KNbO3 (Amm2) by rSCAN (remark: doubtful: the cell may not be fully relaxed) -> calculated band-gap energy 2.69 eV
LaYLu2O6 (P-3m1) by HSE06@PBE -> calculated band-gap energy 5.09 eV
GeTiO<sub>4</sub> (F-43m) by DFT-r2SCAN -> calculated band-gap energy 4.85 eV
TaNb<sub>2</sub>Ru<sub>9</sub> (P4/mmm), -1.6% uniaxial strain along [110] by DFT (LDA) -> calculated band-gap energy 0.00 eV
Sc<sub>2</sub>TaVO<sub>8</sub> (I-4), -3% biaxial strain in the (001) plane by B3LYP -> calculated band-gap energy 4.33 eV
LaCoPtSi<sub>2</sub> (I-4m2), on the lattice of LaCoCuSi2 by DFT-PBEsol -> calculated band-gap energy 0.00 eV
zinc-blende aluminum nitride by HSE06@PBE -> calculated band-gap energy 4.61 eV; vs experiment: band gap = 5.34 eV (zinc blende, indirect)
SnSiO<sub>4</sub> (I4<sub>1</sub>md) by DFT (LDA) -> calculated band-gap energy 2.36 eV